r2SCAN+D4 gives Ag$_2$ClI (R$\bar{3}$m) a computed smallest direct gap of 1.022 eV.
rev-vdW-DF2 predicts that TaZrSe$_2$ (P$\bar{6}$m2) has a DOS near E$_F$ (about ±0.2 eV) of 0.975 states/eV per atom and a Fermi-surface average of v$_F$ of 2.564 10⁵ m/s.
In the lab, unstrained TiO2 (anatase, I41/amd) shows an electron mass of 1 m_e (approximate). DFT-PBE gives TiO2-II (Pbcn) (+1.5% biaxial strain in the (010) plane) (remark: doubtful) an effective mass of electrons of 1.94 mₑ.
DFT-PBE predicts that In$_2$Ga$_3$TiSb$_6$ (Pmm2) has a cell volume per atom of 32.9 Å³/atom.
MACE-MPA-0+D3(BJ) (machine-learned potential) predicts that ZnTeO4 (F-43m) has a cell volume per atom of 27.7 Å³/atom.
SevenNet-0+D3(BJ) (machine-learned potential) predicts that PbCd5S3Se3 (Cm) (+1.5% shear strain between [100] and [010]) has an E$_{strained}$ − E$_{unstrained}$ of 0.076 meV atom⁻¹ and a tangential stress of 0.067 GPa.
AM05 predicts that NiHfO$_3$ (R$\bar{3}$) (remark: doubtful: it includes the strain energy of another functional's geometry) has a formation enthalpy of -2.14 eV atom⁻¹.
PET-OMAD-S (machine-learned potential) predicts that Rh3AgB4 (Pmm2) (remark: doubtful: it relaxed to a cell whose proportions differ from the given one's by over 8%) has a lowest optical phonon frequency at Γ (imaginary shown as negative) of 126.7 cm-1.
DFT-PBEsol predicts that Hf$_2$Ru$_2$VN$_5$ (I4/mmm) has a formation enthalpy of -0.84 eV atom⁻¹.
DFT-PBEsol predicts that BaFe2P2 (I4/mmm) (at 2.5 GPa) has a change in cell volume of -2.457 %.
DFT (LDA) predicts that MoSb (P6$_3$/mmc) (on the lattice of CrSb) has a computed band gap of 0.00 eV.
CHGNet 0.3.0 (machine-learned potential) gives In$_4$NAs$_3$ (Pmm2) (-2% biaxial strain in the (010) plane) an E$_{strained}$ − E$_{unstrained}$ of 2.476 meV atom⁻¹ and an average in-plane normal stress (+ tensile, − compressive) of -0.741 GPa.
rSCAN predicts that Cd$_2$Zn$_3$Se$_5$ (R3m) (remark: doubtful: it includes the strain energy of another functional's geometry) has a formation enthalpy of -0.77 eV atom⁻¹.
DFT-PBE gives Lu$_2$TaNbO$_8$ (C2) a hole effective mass (harmonic mean over directions) of 1.769 mₑ.
MACE-MPA-0+D3(BJ) (machine-learned potential) gives HfPtSe4 (P2/m) a G$_{VRH}$ of 17.59 GPa, a polycrystalline Young's modulus (Hill) of 46.35 GPa and a VRH Poisson's ratio of 0.317.
PET-OMat-S (machine-learned potential) gives TaNbS5 (I4mm) a formation enthalpy of -0.47 eV atom⁻¹.